First-principles data

Crystal & Case & Method & Remark & Quadrupole coupling C_Q of ¹⁷O [MHz] \\
\hline
amorphous InGaZnO4 generated with a cooling rate of 270 K/ps & O atom (bonded to 1 In, 1 Ga and 1 Zn; 2.71 Å from the defect) at interstitial H (charge -1; as H on metal; nearest metals Zn at 1.7 Å, In at 1.8 Å, Zn at 2.9 Å, Ga at 3.2 Å and In at 3.4 Å) & LAK on r2SCAN geometries & such values missed their lab check; a learned potential made the glass; usually not the lowest form at this charge; includes a lasting rearrangement of the glass & 3.79 \\